Simulation summary

## Zn$_{2}$GeSiN$_{4}$ [Pc, #7]
PBEsol results
directionally averaged hole effective mass (harmonic mean): 0.702 m_0

## B2AlSb3 [Imm2]
r2SCAN results
directionally averaged hole effective mass (harmonic mean): 0.179 m_0
isotropic shear modulus μ (Hill approximation): 59.20 GPa
E$_{Hill}$: 143.0 GPa
ν (Hill average): 0.208
empirically predicted hardness H$_{V}$: 8.939 GPa